formula & system & method & shortest Cu-Ru distance [Å] & Bader charge of the Cu solute [e] & expansion normal to the boundary, relative to the clean one [Å] \\
\hline
Cu guest atoms at the symmetric (20$\bar{2}$1)[1$\bar{2}$10] tilt boundary of hcp Ru & substitutional (Ru replaced), solute loading 1.39 atoms per nm² & r2SCAN & 2.68 & 0.09 & 0.00 \\